Computed values

| Compound | Space group | Method | Computed gap between filled and empty bands at the mesh's k-points, which can be wider than the band gap (0 if under 0.1 eV) [eV] |
|---|---|---|---|
| Pd3Fe2PtO8 | P-1 | PBE+U | 0.00 |